Formula; Functional; Remark; Dimerization energy per dimer, negative if bound [eV]
gaseous GaFBr2; HSE06-D3(BJ)//r2SCAN+rVV10; only r2SCAN+rVV10 has a lab check's verdict; -1.55